{"compound": "regular Si-Si bond near the SiO2/strained-Si0.5Ge0.5(001) interface (lattice-matched in plane to Si)", "system": "1.4 Å into the Si0.5Ge0.5 from interface 1, at a site bonded to 1 Ge + 1 O + 2 Si", "method": "HSE06", "remark": "one site in one model; one charge is only metastable; this method missed its lab check", "vertical level above valence band of Si0.5Ge0.5 (charge -1 to 0) [eV]": 0.70, "relaxation energy after the vertical transition (charge -1 to 0) [eV]": 0.17, "mass-weighted displacement ΔQ between the charge states (0/-1) [amu^½ Å]": 3.0}
{"compound": "interstitial H near the interface of HfO2/SiO2 on Si0.5Ge0.5(001) strained to Si", "system": "6.7 Å into the Si0.5Ge0.5 from interface 1, the upper (001) face of Si0.5Ge0.5 against SiO2, bonded to 1 Ge + 1 Si at charge +1, bonded to 1 Si at charge -1", "method": "HSE06", "remark": "one site in one model; a metastable level; includes a wider rearrangement of the stack; its depth differs with its charge; this method missed its lab check; includes rebonding", "vertical level above valence band of Si0.5Ge0.5 (charge +1 to 0) [eV]": 0.70, "relaxation energy after the vertical transition (charge +1 to 0) [eV]": 0.13, "vertical level above valence band of Si0.5Ge0.5 (charge 0 to +1) [eV]": 0.38, "relaxation energy after the vertical transition (charge 0 to +1) [eV]": 0.18, "mass-weighted displacement ΔQ between the charge states (+1/0) [amu^½ Å]": 24.0}
{"compound": "a Si vacancy near the interface of pseudomorphic Si0.5Ge0.5 on Si(001)", "system": "7.7 Å into the Si0.5Ge0.5 from interface 1, at a site bonded to 2 Ge + 2 Si", "method": "HSE06", "remark": "one site in one model; this method missed its lab check", "vertical level above valence band of Si0.5Ge0.5 (charge 0 to -1) [eV]": 0.54, "relaxation energy after the vertical transition (charge 0 to -1) [eV]": 0.14, "vertical level above valence band of Si0.5Ge0.5 (charge -1 to 0) [eV]": 0.25, "relaxation energy after the vertical transition (charge -1 to 0) [eV]": 0.14, "mass-weighted displacement ΔQ between the charge states (0/-1) [amu^½ Å]": 2.8}